Computed values

Within optB88-vdW//rev-vdW-DF2, the reaction MoF₆* + H* → MoF₅* + HF* on Mo(321) precovered with 10.8 H per nm² (1.11 nm² cell) (remark: the same calculation in rev-vdW-DF2 missed its lab check on clean surfaces' barriers; an adsorbed state may be short-lived; a ligand has nearly left the adsorbed molecule; the barrier may be too low, as DFT didn't follow the whole path; only an estimate, as no saddle converged) is found to have a transition-state energy relative to the separately adsorbed reactants of 1.59 eV.
Within optB88-vdW//rev-vdW-DF2, the reaction Ru(acac)3* + O* → Ru(CH3C(O)CHC(CH2)O)(acac)2* + OH* on Ru(0001) precovered with 5.0 O per nm² (1.59 nm² cell, acac: acetylacetonate) (remark: the same calculation in rev-vdW-DF2 missed its lab check on clean surfaces' barriers) is found to have a transition-state energy relative to the separately adsorbed reactants of 0.98 eV.